Simulation summary

| Formula | Symmetry | Method | Result |
|---|---|---|---|
| NaSi₂BO₆ | No. 2 | r²SCAN | calculated E_g 6.30 eV |
| Cs₂AgF₅ | No. 12 | r²SCAN | volume per atom 20.4 Å³/atom |
| Tl₂HgBr₄ | No. 55 | GGA-PBEsol | E_f -0.64 eV/atom |
| LiCrVF₆ | No. 146 | GGA-PBE | total magnetic moment per atom 0.67 μ_B/atom |